W(110) (clean surface), C atom (bonded to 3 C and Ru; one of 3 alike) of intact adsorbed (2,4-dimethylpentadienyl)(ethylcyclopentadienyl)ruthenium, coverage 0.88 per nm² by r2SCAN+rVV10 (remark: partly dissociated, with a bond stretched by over 18%) -> shortest bond length C-C 1.43 Å, longest bond length C-C 1.51 Å, bond length C-Ru 2.25 Å, height above the adsorbate-free surface's top heavy atom 3.0 Å
bare, unpassivated (100) TiN, C atom (bonded to 2 C, and to Ti of the surface; one of 2 alike) of intact adsorbed 3-hexyne, coverage 0.86 per nm² by r2SCAN+rVV10 (remark: a bond of the surface opens) -> shortest bond length C-C 1.31 Å, longest bond length C-C 1.49 Å, bond length C-Ti (to the surface) 2.05 Å, height above the adsorbate-free surface's top heavy atom 2.3 Å